Calculated properties

Crystal; Symmetry; System; Method; Remark; Result
HfZrO4; Pc; Al on Hf's site next to Y on Zr's site, polar orthorhombic phase, Hf and Zr in alternate (001) planes, charge -1, spin 1/2, about C1 symmetry, nucleus: O with 1 Al at 1.98 Å, 1 Hf at 2.05 Å and 1 Zr at 2.21 Å, 2.47 Å from the atom with the most spin; PBEsol on HSE06 geometries; this charge is never the stable one; "¹⁷O A_iso -18.4 MHz; anisotropic ¹⁷O hyperfine coupling constant b (A∥ = a + 2b) -26.6 MHz; electric quadrupole interaction constant eQV_zz/h of O-17 -1.96 MHz; net spin within the atom's Voronoi cell 0.171 electrons"
β-gallium sesquioxide; C2/m; nearest-neighbor F(O)–Fe(Ga) pair, charge 0, spin 2, on the O site with 3 Ga at a mean 1.91 Å and the Ga site with 6 O at a mean 2.00 Å, about C1 symmetry, nucleus: O with 3 Ga at 1.84 to 2.03 Å and 1 Fe at 2.13 Å, 2.13 Å from the atom with the most spin; HSE06; -; "¹⁷O A_iso -10.8 MHz; anisotropic ¹⁷O hyperfine coupling constant b (A∥ = a + 2b) -2.15 MHz; net spin within the atom's Voronoi cell 0.042 electrons; atomic s spin population ρs (PAW sphere) 0.005 electrons; Np↑ − Np↓ in the atom's PAW sphere 0.029 electrons"
monoclinic hafnium(IV) oxide; P2_1/c; nearest-neighbor In(Hf)–Ta(Hf) pair, charge -1, spin 1/2, about C1 symmetry, nucleus: O with 1 Hf at 2.01 Å, 1 Ta at 2.01 Å and 1 In at 2.24 Å, 2.01 Å from the atom with the most spin; r2SCAN on HSE06 geometries; in a test radical the isotropic part was over 25% off the all-electron value; "¹⁷O A_iso 1.50 MHz; anisotropic ¹⁷O hyperfine coupling constant b (A∥ = a + 2b) -2.52 MHz"
alpha-aluminum(III) oxide; R-3c; nearest-neighbor Zn(Al)–V(Al) pair, charge -2, spin 1, about C1 symmetry, nucleus: O with 3 Al at 1.87 to 1.93 Å, with the most spin; PBEsol on HSE06 geometries; -; "¹⁷O A_iso -14.0 MHz; anisotropic ¹⁷O hyperfine coupling constant b (A∥ = a + 2b) -43.3 MHz; electric quadrupole interaction constant eQV_zz/h of O-17 -8.00 MHz; net spin within the atom's Voronoi cell 0.560 electrons"
rock salt magnesium monoxide; -; Pt(Mg) defect, charge -1, spin 1/2, about D4h symmetry, nucleus: O with 5 Mg at 1.89 to 2.08 Å, 2.45 Å from the atom with the most spin, mean of 2 alike; HSE06; -; "¹⁷O A_iso 16.3 MHz; anisotropic ¹⁷O hyperfine coupling constant b (A∥ = a + 2b) 1.33 MHz; electric quadrupole interaction constant eQV_zz/h of O-17 0.95 MHz; electric field gradient asymmetry parameter 0.00; net spin within the atom's Voronoi cell -0.016 electrons; atomic s spin population ρs (PAW sphere) -0.002 electrons"
hexagonal La2O3; P-3m1; Mn on La's site, charge 0, spin 2, about C1 symmetry, nucleus: O with 1 Mn at 1.93 Å and 4 La at 2.72 to 2.89 Å, 1.93 Å from the atom with the most spin; DD-PBE0 on HSE06 geometries; -; "¹⁷O A_iso -0.87 MHz; anisotropic ¹⁷O hyperfine coupling constant b (A∥ = a + 2b) 3.09 MHz; electric quadrupole interaction constant eQV_zz/h of O-17 -3.43 MHz; net spin within the atom's Voronoi cell 0.027 electrons"
α-quartz silicon(IV) oxide; P3_221; nearest-neighbor As(Si)–Sn(Si) pair, charge 0, spin 1/2, about C1 symmetry, nucleus: O with 1 Si at 1.63 Å and 1 As at 1.83 Å, 1.83 Å from the atom with the most spin; HSE06; this charge is never the stable one; "¹⁷O A_iso -138 MHz; anisotropic ¹⁷O hyperfine coupling constant b (A∥ = a + 2b) -37.7 MHz; electric quadrupole interaction constant eQV_zz/h of O-17 -6.16 MHz; electric field gradient asymmetry parameter 0.60; net spin within the atom's Voronoi cell 0.220 electrons; atomic s spin population ρs (PAW sphere) 0.017 electrons"
rutile TiO2; P42/mnm; Mg on Ti's site next to interstitial H, charge 0, spin 1/2, about C1 symmetry, nucleus: O with 1 Mg at 2.09 Å and 2 Ti at 2.09 Å, with the most spin; PBEsol on HSE06 geometries; this charge is never the stable one; "¹⁷O A_iso -21.0 MHz; anisotropic ¹⁷O hyperfine coupling constant b (A∥ = a + 2b) -83.0 MHz; electric quadrupole interaction constant eQV_zz/h of O-17 -8.40 MHz; net spin within the atom's Voronoi cell 0.581 electrons"
wurtzite zinc(II) oxide; -; substitutional Tc impurity at the Zn site, charge +1, spin 2, about Cs symmetry, nucleus: O with 3 Zn at 1.95 to 1.98 Å and 1 Tc at 2.19 Å, 2.19 Å from the atom with the most spin; r2SCAN on HSE06 geometries; in a test radical the isotropic part was over 25% off the all-electron value; "¹⁷O A_iso -25.9 MHz; anisotropic ¹⁷O hyperfine coupling constant b (A∥ = a + 2b) -2.24 MHz"
monoclinic zirconium(IV) oxide; -; Ru(Zr) defect, charge -3, spin 1/2, about C1 symmetry, nucleus: O with 2 Zr at 1.92 to 2.00 Å, 2.89 Å from the atom with the most spin; r2SCAN on HSE06 geometries; "this charge is never the stable one; in a test radical the isotropic part was over 25% off the all-electron value"; "¹⁷O A_iso -2.30 MHz; anisotropic ¹⁷O hyperfine coupling constant b (A∥ = a + 2b) -0.64 MHz"
rutile germanium(IV) oxide; -; Ir(Ge) defect, charge +1, spin 1, about D2h symmetry, nucleus: O with 2 Ge at 1.91 Å and 1 Ir at 1.92 Å, 1.92 Å from the atom with the most spin, mean of 2 alike; r2SCAN on HSE06 geometries; in a test radical the isotropic part was over 25% off the all-electron value; "¹⁷O A_iso -7.61 MHz; anisotropic ¹⁷O hyperfine coupling constant b (A∥ = a + 2b) -8.00 MHz"
zircon (ZrSiO4); -; nearest-neighbor La(Zr)–H(i) pair, charge -1, spin 1/2, about C1 symmetry, nucleus: O with 1 H at 0.99 Å, 1 Si at 1.68 Å, 1 Zr at 2.36 Å and 1 La at 2.57 Å, 2.36 Å from the atom with the most spin; DD-PBE0 on HSE06 geometries; this charge is never the stable one; "¹⁷O A_iso 5.67 MHz; anisotropic ¹⁷O hyperfine coupling constant b (A∥ = a + 2b) -0.72 MHz; net spin within the atom's Voronoi cell 0.026 electrons"